monoclinic Al₄NP₂Sb [Pm], Pm site ordering, fraction of unlike pairs = 46% by DFT-HSE06 → theoretical band gap E_g 0.00 eV
CdZr2Mo [P4/mmm] by DFT-HSE06 → theoretical band gap E_g 0.00 eV
cubic lithium zirconium cobalt silicide LiZrCoSi [F4̄3m], at the lattice parameters of LiZrIrSi by DFT-HSE06 → theoretical band gap E_g 1.59 eV
tetragonal HgZnCuBSe₄ [I4̄], +0.5% uniaxial deformation along [100] by LC-ωPBE → theoretical band gap E_g 5.80 eV
tetragonal intermetallic TiMo₂Cu [P4mm] by DFT (LDA) → theoretical band gap E_g 0.00 eV
Hf4B3C [Pm-3m] by DFT-HSE06 → theoretical band gap E_g 0.00 eV
LuYTl6 [P4/mmm] by LAK → theoretical band gap E_g 0.00 eV
Ir3NiSi2 [Fmmm] by DFT-HSE06 → theoretical band gap E_g 0.00 eV
hexagonal yttrium cobalt bismuth antimonide Y₆CoBiSb [P6̄], +3% (101̄0) biaxial strain by OFR2 → theoretical band gap E_g 0.00 eV
cubic intermetallic CoAg₇ [Fm3̄m] by DFT-HSE06 (remark: not the ground state) → theoretical band gap E_g 0.00 eV
Sn₂SeTe, 2D sheet, both in-plane lattice constants changed by -1.2% by DFT-r2SCAN → theoretical band gap E_g 0.53 eV
Hf2C [P-3m1] by WC → theoretical band gap E_g 0.00 eV